First-principles data

- Cr-Fe-Rh compound CrFeRh (I4mm): r2SCAN meta-GGA volume dependence of the magnetic moment, ∂ln m/∂ln V 0.86, K 160 GPa
- Sr3YNi2O8 (Amm2): r²SCAN+U volume dependence of the magnetic moment, ∂ln m/∂ln V 2.40, K 138 GPa